Calculated properties

compound  symmetry  theory  result
Nd₃LiSiS₇  P6₃, #173  DFT (r2SCAN)  electron density-of-states effective mass 1.3 m₀; electron effective density of states (Nc) at 300 K 3.8e+19 cm⁻³; spacing of the two lowest CBs 0.50 eV; effective mass of holes 1.0 m₀; mdh* 1.5 m₀; VB effective density of states at 300 K 4.8e+19 cm⁻³
AmNaP₂S₆  P1̄, #2  DFT (r2SCAN)  electron density-of-states effective mass 6.3 m₀; electron effective density of states (Nc) at 300 K 4e+20 cm⁻³; ΔE to next CB (same spin) 0.00 eV; energy distance to the bottom of the conduction band of opposite spin 2.59 eV; effective mass of holes 3.0 m₀; mdh* 2.5 m₀
Zn₃AsICl₂  Pm, #6  r2SCAN+rVV10  electron density-of-states effective mass 0.24 m₀; electron effective density of states (Nc) at 300 K 3e+18 cm⁻³; spacing of the two lowest CBs 1.03 eV; effective mass of holes 0.40 m₀; mdh* 0.87 m₀; VB effective density of states at 300 K 2e+19 cm⁻³
Ba2TiS4  P21/m  r2SCAN+rVV10  electron density-of-states effective mass 3.4 m₀; electron effective density of states (Nc) at 300 K 1.5e+20 cm⁻³; spacing of the two lowest CBs 0.11 eV; effective mass of holes 1.6 m₀; mdh* 3.4 m₀; VB effective density of states at 300 K 1.5e+20 cm⁻³
PuSrN₂  P6₃/mmc, #194  DFT (r2SCAN)  electron density-of-states effective mass 2.4 m₀; electron effective density of states (Nc) at 300 K 9e+19 cm⁻³; ΔE to next CB (same spin) 0.05 eV; energy distance to the bottom of the conduction band of opposite spin 0.49 eV; effective mass of holes 1.3 m₀; mdh* 1.9 m₀
Pu₃NiTl₂O₁₂  C2/m, #12  DFT (r2SCAN)  electron density-of-states effective mass 2.3 m₀; electron effective density of states (Nc) at 300 K 8.5e+19 cm⁻³; ΔE to next CB (same spin) 0.05 eV; energy distance to the bottom of the conduction band of opposite spin 0.34 eV; effective mass of holes 3.8 m₀; mdh* 2.7 m₀
antimonselite (Sb₂Se₃)  -  r2SCAN+rVV10  electron density-of-states effective mass 0.18 m₀; electron effective density of states (Nc) at 300 K 1.9e+18 cm⁻³; spacing of the two lowest CBs 0.40 eV; effective mass of holes 0.74 m₀; mdh* 0.83 m₀; VB effective density of states at 300 K 1.9e+19 cm⁻³
TaTbBa₂O₆  Fm3̄m, #225  DFT (r2SCAN)  electron density-of-states effective mass 2.4 m₀; electron effective density of states (Nc) at 300 K 9.4e+19 cm⁻³; spacing of the two lowest CBs 0.00 eV; effective mass of holes 2.3 m₀; mdh* 7.4 m₀; VB effective density of states at 300 K 5e+20 cm⁻³
SnHfCl₆  P3̄1c, #163  r2SCAN+rVV10  electron density-of-states effective mass 18 m₀; electron effective density of states (Nc) at 300 K 2e+21 cm⁻³; spacing of the two lowest CBs 0.00 eV; effective mass of holes 3.7 m₀; mdh* 7.5 m₀; VB effective density of states at 300 K 5.1e+20 cm⁻³
CoPuF5  C2/c  r2SCAN+U  electron density-of-states effective mass 32 m₀; electron effective density of states (Nc) at 300 K 4.5e+21 cm⁻³; ΔE to next CB (same spin) 0.00 eV; mdh* 49 m₀; VB effective density of states at 300 K 8.6e+21 cm⁻³; energy separation to the next valence band of the same spin 0.00 eV
ZnRbI₃  Cmc2₁, #36  r2SCAN+rVV10  electron density-of-states effective mass 0.60 m₀; electron effective density of states (Nc) at 300 K 1.2e+19 cm⁻³; spacing of the two lowest CBs 0.00 eV; effective mass of holes 1.8 m₀; mdh* 2.6 m₀; VB effective density of states at 300 K 1e+20 cm⁻³
NdPrO₂Br₂  P4mm, #99  r2SCAN+rVV10  electron density-of-states effective mass 0.52 m₀; electron effective density of states (Nc) at 300 K 9.4e+18 cm⁻³; spacing of the two lowest CBs 0.10 eV; effective mass of holes 1.5 m₀; mdh* 2.9 m₀; VB effective density of states at 300 K 1.3e+20 cm⁻³